According to hybrid DFT (HSE06), C on N's site near the interface of SiO2 on the polar faces of GaN (3.9 Å into the GaN from interface 1, the Ga face, (0001), of GaN against SiO2) (remark: one site in one model; shallow levels aren't counted) has a charge state with minimum formation energy at the GaN VBM of 1 e and a stable charge q at the GaN conduction-band edge Fermi level position of -1 e.

At the DD-PBE0 on HSE06 geometries level, the vacancy-Zn pair (Va_Al–Zn_Al) in corundum (aluminum oxide) (charge -1, spin 3/2, about C1 symmetry, nucleus: O with 3 Al at 1.87 to 1.93 Å, 3.26 Å from the atom with the most spin) (remark: the ground state is unsure) shows an isotropic hyperfine parameter a for ¹⁷O of -18.4 MHz, a uniaxial hyperfine constant b of the oxygen-17 nucleus (A∥ = a + 2b) of -42.3 MHz, an electric quadrupole interaction constant eQV_zz/h of O-17 of -13.8 MHz and a Voronoi atomic spin population ρ of 0.818 electrons.

At the r2SCAN+rVV10 level, the reaction Si-Si + CH3OH → Si-OCH3 + H-Si of one molecule with one Si-Si bond in a-Si:H with 10 at.% H (H12Si108 model) (at one 2.38 Å bond picked as typical, with the attacked Si bonded to 4 Si, and the leaving Si to 4 Si at angles of 96°, 110° and 131° to the bond) (remark: a learned potential made the glass; some cells of the glass have a lower form; the search may have missed a lower form) shows a ΔZPE of reaction (vs. free molecule + bare glass) of -0.05 eV.

At the RPBE level, a single Co adatom on the Mo(110) surface alloy with 25 at.% Ge in the outermost layer (remark: not checked against measurements; the added element's arrangement is assumed) shows a surface migration energy by the hopping mechanism, easiest direction of 0.576 eV and an Ea for exchange with a surface atom of 0.394 eV.

According to HSE06 ΔSCF on r2SCAN+rVV10 geometries, an N atom (in C5H12CuNO; bonded to 3 C and Cu) of the adsorbed product of the step Si-H* + Cu(dmap)2 → Si-Cu(dmap)* + Hdmap (dmap = 1-dimethylamino-2-propoxo) on H–Si(100)(2×1) with one Si–H bond per dimer atom (coverage 0.85 per nm²) (remark: its lab check passed, but had no case like this; the product may have lower forms) has a N 1s binding energy (referenced to the vacuum level of the adsorbate-free surface, calibrated to one measured line) of 404.67 eV.

According to r2SCAN+rVV10, the band of the Ru-C stretch of CH bonded to two C and Ru (2 modes per cell) at the reacting site after the step N-H* + RuCp2 → N-Ru(C5H5)* + CpH on β-Si3N4(0001) with 6.0 NH2/nm² and 6.0 NH/nm² (1.5 nm² cell) (remark: not checked against measurements; the product may have lower forms; less sure, as it couples to atoms that were held) has an IR intensity per cell with the field normal to the surface of 6.4 km/mol.

At the r2SCAN-D4//ωB97X-D3(BJ) level, the Ni(NH2)Cl···NH3 precursor complex on the gas-phase protolysis pathway to Ni(NH2)2 + HCl (triplet) (remark: not checked against measurements) shows a ΔH(298 K) relative to separated reactants of -106.5 kJ/mol.

According to PBEsol on HSE06 geometries, the Mg-La pair (Mg_Hf–La_Hf) in polar orthorhombic hafnia (Pca2_1, orthorhombic) (charge 0, spin 1/2, about C1 symmetry, nucleus: Hf with 7 O at 2.02 to 2.25 Å, 4.59 Å from the atom with the most spin) (remark: the electron may be partly the host's own) has a Voronoi atomic spin population ρ of 0.002 electrons.

At the r2SCAN-D4/SMD//B3LYP-D4 level, the aqueous cleavage of the Sn-O bond of Sn(CH3)(OH)2-OSn(OH)2CH3 (a cluster model of a tin-oxo resist) by HCl (3 further explicit waters, etchant at 1 mol/L, its parts already together, an alternative to the lowest path found, a path on which the metal first binds the new group) (remark: this method missed its lab check; the vibrations don't confirm a saddle; the metal has fewer neighbors than in many solids, so may react far more easily than its film; the metal may hold too few waters; ωB97M-V's barriers on metals are below measured ones; forms with a further bridge, which can be much lower, were left out) shows a ΔG‡ at 25 °C (maximum rise in G from the reactants or any prior minimum) of 21.9 kJ/mol.

According to ωB97M-V//ωB97X-D3(BJ), the gas-phase dissociation TeMePh → TePh + CH3 (remark: not checked against measurements) has a bond dissociation energy D_0 of 2.12 eV.

At the r2SCAN+rVV10//rev-vdW-DF2 level, the reaction Ir(Cp)* + O* → Ir* + cyclo[CH(O)CHCHCHCH]* on Ir(100) (remark: the same calculation in rev-vdW-DF2 missed its lab check; the saddle is only one stage's, and another may be higher; DFT didn't follow the whole path; the saddle is mainly another motion than the bond's breaking) shows an activation energy relative to the separately adsorbed reactants of 1.98 eV.

At the RPBE//r2SCAN+rVV10 level, the reaction Zr(NMe3)* + 4 F* → Zr vacancy + ZrF4(NMe3)(g) at a top Zr atom (originally bonded to 6 F) on β-ZrF4(100) slab (1.54 nm² cell) (remark: not checked against measurements) shows a desorption energy (E_des) of the etch product of 0.56 eV.